First-principles data

Q: What does r2SCAN+rVV10 give for C18H13NO (space group C2/c)?
A: The formation energy from the elements is 0.0 eV/atom.

Q: What does r2SCAN+U give for PuK2I4Br2 (space group C2/m)?
A: The formation energy from the elements is -1.5 eV/atom.

Q: What does r²SCAN give for SbAsO4 (space group P21/c)?
A: The formation energy from the elements is -1.3 eV/atom.

Task: estimate the r²SCAN result for calcium zirconate (space group P4/mbm).
Answer: formation energy from the elements -3.5 eV/atom
In experiments on CaZrO3 (Pnma), the formation enthalpy is -1766.9 kJ/mol, or -3.6625 eV/atom (298 K).

Q: What does r2SCAN+U give for MoTaFeO6 (space group P42nm)?
A: The formation energy from the elements is -2.4 eV/atom.

Task: estimate the r2SCAN+rVV10 result for YAs3S6 (space group P21/m).
Answer: formation energy from the elements -0.7 eV/atom

Q: What does r²SCAN give for Ga2ZnAuSr (space group I-4m2)?
A: The formation energy from the elements is -0.5 eV/atom.

Task: estimate the r2SCAN+rVV10 result for In2Y2SeS3 (space group P3m1).
Answer: formation energy from the elements -1.6 eV/atom